DFT results

TaNb in Cmmm, (111) surface / DFT (r2SCAN) / surface energy per unit area: 2.5 J/m²
AgCu$_2$Se$_2$ (1 0 2) in P$\bar{4}$2$_1$m / DFT (r2SCAN) / surface energy per unit area: 0.4 J/m²
KNbTeO$_6$ (1 0 0) in Ima2 / DFT (r2SCAN) / surface energy per unit area: 1.1 J/m²
CaPbBi$_2$Te$_5$ (11$\bar{2}$0) in P3m1 / DFT (r2SCAN) / surface energy per unit area: 0.2 J/m²
V5O4 in C2/m, (20-3) surface / DFT (r2SCAN) / surface energy per unit area: 1.6 J/m²
ordered In$_{0.2}$Ga$_{0.8}$Sb (5 1 0) in Cmc2$_1$ / DFT (r2SCAN) / surface energy per unit area: 0.4 J/m²
Ni$_4$B$_3$ (3 1 0) in C222$_1$, spin-unpolarized / DFT (r2SCAN) / surface energy per unit area: 2.4 J/m²
K2TiS3 in Cmcm, (201) surface / r²SCAN+rVV10 / surface energy per unit area: 0.3 J/m²
Li$_2$SrBr$_4$ (1 0 0) in P4$_1$22 / DFT (r2SCAN) / surface energy per unit area: 0.2 J/m²
NaLa$_7$Ta$_7$IO$_{32}$ (1 0 0) in P1 / DFT (r2SCAN) / surface energy per unit area: 0.8 J/m²
NaWO$_3$ (1 1 0) in Im$\bar{3}$ / DFT (r2SCAN) / surface energy per unit area: 1.5 J/m²
LiIn$_7$Ge$_7$O$_{24}$(SO$_4$) in P1, (0 0 1)-oriented surface / DFT (r2SCAN) / surface energy per unit area: 0.9 J/m²
KLiAgSbSe$_2$S$_2$ (1 1 0) in C2 / r²SCAN+rVV10 / surface energy per unit area: 0.3 J/m²
Sc$_2$V$_3$C$_4$ (0 0 1) in I4/m / DFT (r2SCAN) / surface energy per unit area: 1.7 J/m²
LaFe3Pt2 in P6/mmm, (10-10) surface / DFT (r2SCAN) / surface energy per unit area: 1.5 J/m²
ordered KGa$_{0.5}$Al$_{0.5}$Te$_{0.5}$Se$_{1.5}$ (1 0 0) in Cmmm / DFT (r2SCAN) / surface energy per unit area: 0.2 J/m²